Compound, Symmetry, Theory, Result
ZnAu2O4 (zinc gold oxide), #141, r²SCAN, electron effective mass 0.84 electron masses
BaMgBe2Cl8 (barium magnesium beryllium chloride), #148, r²SCAN, calculated band gap 5.79 eV